Calculated properties

Compound	Symmetry	Theory	Remark	Total magnetic moment per atom [μ_B/atom]
Ca2FeO4	I4/mmm	r²SCAN	the magnetic order is undecided	0.52
Ti4N5 (titanium nitride)	C2/m	r²SCAN	-	0.00
AcCoBr (actinium cobalt bromide)	P-3m1	r2SCAN+rVV10	the magnetic order is undecided	0.39
Ba2InBSe5	Pm	r²SCAN	-	0.00
Cs3As	R-3	r2SCAN+rVV10	-	0.00
RbMnF6 (rubidium manganese fluoride)	P-1	r²SCAN	-	0.00
LuZrNS2	P21/c	HSE	-	0.00
BaLaDyMgS5	Cmc21	GGA-PBE	4f moments left out	0.00